DFT (PBEsol) gives CuAsSe4 [C2/c] a minimum nearest-neighbour distance for Cu of 2.280 Å.